DFT results

Compound; Symmetry; Functional; Heat of formation [eV/atom]
monoclinic ZnI₃; C2; r2SCANh; -0.56
trigonal Mg₂TiO₃; P3̄m1; DFT-r2SCAN; -2.80